With HSE06 hybrid DFT, we obtain for Ag$_{4}$CoSc$_{5}$ (P4/mmm) (remark: doubtful: it includes the strain energy of another functional's geometry) an E$_{f}$ of -0.33 eV atom⁻¹.
With GGA-PBEsol, we obtain for neutral oxygen at an interstitial site (O$_{\mathrm{i}}$) in In$_{3}$La$_{3}$Zn$_{8}$ (C2/m) (28-atom cell, μ$_{i}$ = μ$_{i}$(pure element)) a formation energy of -2.96 eV.
Calculations on Al$_{3}$Sc$_{2}$Zn (P6$_{3}$/mmc) with r2SCAN meta-GGA yield an electronic DOS in a window of about ±0.4 eV centered on the Fermi energy of 0.637 states/eV per atom.
Calculations on a magnesium-on-sodium substitution (Mg$_{\mathrm{Na}}$) in Na$_{2}$O$_{4}$U (Pbam) (substitution level 1/8) with GGA-PBEsol yield a computed maximum gap around the Fermi energy of 1.910 eV and a computed E$_{gap}$ (HOMO-LUMO) of 0.000 eV.
Calculations on AuGaZr (F-43m) with r2SCAN+SOC yield a CBM effective mass of 0.48 m₀.
With HISS, we obtain for a neutral O interstitial in SnGeSi6 (P3m1) (32-atom cell) a computed maximum gap around the Fermi energy of 0.509 eV and a computed E$_{gap}$ (HOMO-LUMO) of 0.509 eV.
With r2SCAN meta-GGA, we obtain for ordered Hf$_{0.2}$Zr$_{0.8}$C (I4/mmm) an average volume per atom of 13.0 Å³/atom.
Calculations on C$_{2}$N$_{2}$Nb$_{3}$Zr(110) surface (P4/mmm) (8.9 Å slab) with GGA-PBEsol (remark: doubtful) yield an electronic DOS in a window of about ±0.2 eV centered on the Fermi energy of 0.421 states/eV per atom.
Calculations on wurtz-kesterite Ag$_{2}$S$_{4}$SiZn with HSE06 hybrid DFT yield a computed maximum gap around the Fermi energy of 2.928 eV and a computed E$_{gap}$ (HOMO-LUMO) of 2.928 eV. Measurements on it find a band gap of 3.28 eV (monoclinic, direct).
Calculations on a gallium-on-niobium substitution (Ga$_{\mathrm{Nb}}$) (site 3 of 3) in BaNb$_{7}$O$_{9}$ (P4/mmm) (substitution level 1/14) with r2SCAN+D3(BJ) yield a substitution energy E$_{sub}$ of 2.36 eV.
With DFT-LDA, we obtain for ordered GaTe$_{0.5}$Se$_{0.5}$ (C2/m) a CBM effective mass of 0.12 m₀.
Calculations on a palladium-on-silicon substitution (Pd$_{\mathrm{Si}}$) (site 3 of 3) in 6H-CSi (substitution level 1/24) with GGA-PBEsol yield a computed maximum gap around the Fermi energy of 0.249 eV and a computed E$_{gap}$ (HOMO-LUMO) of 0.043 eV. As measured, undoped CSi (α (mainly 6H), P63mc) has a band gap of 2.86 eV (298 K).